Simulation summary

compound	symmetry	case	functional	volume [Å³/atom]
Mg₂PrCu₉	P6₃/mmc	-	MACE-MPA-0 (machine-learned potential)	15
TiTaC₂	R3̄m	(0001)-plane biaxial strain: -0.5%	GGA-PBEsol	10